Q: What does r2SCAN give for an antimony–fluorine defect pair (Sb_Si–F_i) in zinc blende SiGe (ordered alloy, charge state 0) (remark: such values missed their lab check; one k-point can split like atoms by about 0.3 eV)?
A: The Ge 2p EB(defective) − EB(pristine) in the initial-state picture for an atom 3.9 Å from the defect centre is 0.18 eV, the Si 2p EB(defective) − EB(pristine) in the initial-state picture for an atom 4.2 Å from the defect centre is 0.06 eV, the initial-state contribution to the Si 2p XPS binding-energy shift from the pristine crystal, averaged over 2 atoms 5.0 Å from the defect centre is 0.09 eV, the Ge 2p EB(defective) − EB(pristine) in the initial-state picture for an atom 5.0 Å from the defect centre is -0.31 eV, the Si 2p EB(defective) − EB(pristine) in the initial-state picture for an atom 5.1 Å from the defect centre is 0.09 eV and the Ge 2p EB(defective) − EB(pristine) in the initial-state picture for an atom 5.4 Å from the defect centre is -0.12 eV.

Task: estimate the r2SCAN result for a palladium substitutional (Pd_Ge) in diamond-cubic Ge (defect charge -2, lattice constants taken from experiment) (remark: such values missed their lab check; the ground state's spin is unsure; one k-point can split like atoms by about 0.3 eV).
Answer: initial-state chemical shift of the germanium 2p binding energy, referenced to the perfect host, for the atom with the 3rd highest value among 3 distinct kinds located 2.4 Å from the centre of the defect -1.09 eV, mean initial-state Ge 2p binding energy shift from the pristine crystal for 2 atoms at 2.4 Å from the defect centre, 2nd highest in value of 3 inequivalent sets there -0.97 eV, Ge 2p binding energy shift from the defect-free crystal in the initial-state approximation, for one atom 2.4 Å from the defect centre (highest value of 3 site types at this distance) -0.57 eV, initial-state contribution to the Ge 2p XPS binding-energy shift from the pristine crystal, averaged over 2 atoms 3.8 Å from the defect centre -0.36 eV, initial-state contribution to the Ge 2p XPS binding-energy shift from the pristine crystal, averaged over 2 atoms 3.9 Å from the defect centre -0.52 eV and initial-state chemical shift of the germanium 2p binding energy, referenced to the perfect host, for the atom with the 3rd highest value among 3 distinct kinds located 4.0 Å from the centre of the defect -0.60 eV

Q: What does r2SCAN give for Y on Ge's site next to a vacancy of O in alpha-quartz GeO2 [P3121] (charge +1) (remark: such values missed their lab check)?
A: The Ge 2p EB(defective) − EB(pristine) in the initial-state picture for an atom 2.1 Å from the defect centre is 1.52 eV, the initial-state O 1s core-level binding-energy shift relative to the perfect crystal (single atom 2.2 Å from the defect center, lower value of the 2 inequivalent sites at that distance) is 1.04 eV, the initial-state chemical shift of the oxygen 1s binding energy, referenced to the perfect lattice, for the atom with the higher value of 2 distinct kinds lying 2.2 Å from the centre of the defect is 1.16 eV, the O 1s EB(defective) − EB(pristine) in the initial-state picture for an atom 2.3 Å from the defect centre is 0.98 eV, the O 1s EB(defective) − EB(pristine) in the initial-state picture for an atom 2.8 Å from the defect centre is -0.94 eV and the O 1s EB(defective) − EB(pristine) in the initial-state picture for an atom 3.1 Å from the defect centre is 0.44 eV.